According to GGA-PBEsol, Mo2IrNi (space group Pmm2) has a lowest optical phonon at the zone centre (negative if imaginary) of 117.6 cm⁻¹, an electron-phonon coupling constant λ of 0.373 and an electrons' mean free path at 300 K of 6.077 nm. According to DFT-LDA, CrB4 (space group Pnnm) has a density of states within about 0.4 eV of the Fermi level of 0.125 states/eV per atom.